First-principles data

PBE+D3(BJ) predicts that the (11$\bar{2}$0) face of CuPt-ordered In$_{0.5}$Al$_{0.5}$P (space group R3m) (10.0 Å film) has an ionization potential (IP) of 5.4 eV.

PET-MAD-S 1.6 (machine-learned potential) predicts that orthorhombic SnSi$_{2}$CGe$_{2}$ (space group Imm2) has a lowest ω$_{opt}$(Γ) (< 0 if imaginary) of 115.3 cm^-1.

DFT-LDA predicts that the (110) surface of IrNiSi2 (space group Pmm2) (4.5 Å film) has a WF of 5.2 eV.

GGA-PBE gives the (11-20) surface of Pb3Si5 (space group R3m) (8.6 Å film) (remark: doubtful) a mean density of states in a window of roughly ±0.2 eV centred on E$_{F}$ of 0.203 states/eV per atom.